DFT results

MACE-MPA-0 (machine-learned potential) predicts that AlBAs2 in R3m has a mean atomic volume of 18.5 A^3/atom. HISS predicts that Ni4PtFeMn4 in P4mm (biaxial ε∥ = -0.8%, (001) plane) has a calculated E_gap of 0.00 eV. r2SCAN gives AlB3N4 in Amm2 a conduction-band effective mass of 0.63 m_e. SevenNet-0 (machine-learned potential) predicts that Cr3GeP in Cmcm has a min. optical phonon freq. at Γ (imag. as negative) of 70.04 cm⁻¹. HSE06 predicts that CuFeBr2I2 in P1 (-2% biaxial strain in the (010) plane) has a magnetic moment of 0.00 μ_B/atom. PBEsol predicts that Al6CrZr in P4/mmm has a magnetic moment of 0.20 μ_B/atom. r2SCAN gives Al3ScB2N6 in P3m1 (at 10 GPa) a unit-cell parameter a of 2.960 Å, a c-axis lattice parameter of 14.51 Å, a theoretical density of 3.492 g/cc, a mean NN distance of 1.717 Å and a Sc-site bond length averaged over the 4 nearest neighbours of 1.988 Å. r2SCAN predicts that Cu3ZnMg2Sr2Si4 in Cm has a mean atomic volume of 18.6 A^3/atom. HSE06+D3 gives Al2Ga6Se5S3 in P3m1 (at 4 GPa) a calculated smallest direct gap of 2.473 eV. HSE06+D3(BJ) gives Pt4Se7Te in P3m1 a mean atomic volume of 19.5 A^3/atom. LDA gives Co2RhZnC in P4/mmm a magnetic moment of 0.18 μ_B/atom. PBEsol gives MnFe3Te4 in P-42m a magnetic moment of 0.04 μ_B/atom. SevenNet-l3i5 (machine-learned potential) gives Ba2TiNbO6 in P4/mmm a min. optical phonon freq. at Γ (imag. as negative) of -146.7 cm⁻¹. PBEsol predicts that trilithium niobate in I4/mmm has a calculated E_gap of 1.17 eV. r2SCAN gives GaZr5HfSb2 in Amm2 (biaxial ε∥ = -1%, (001) plane) a longest Hf–neighbour distance in the first coordination sphere of 3.343 Å and an out-of-plane strain ε⊥ for the (001) orientation of 0.741 %. PBEsol gives InAu5Pd6 in P2/m (in the Pd6Au5Ag lattice) a Debye temperature (elastic) of 230.3 K.